DFT results

r2SCAN predicts that the tetragonal RuPdAl2(110) surface (space group No. 123) has a work function of 4.83 eV. r2SCAN predicts that the (101) surface of ZrTiIr (space group Pnma) has a work function of 3.86 eV.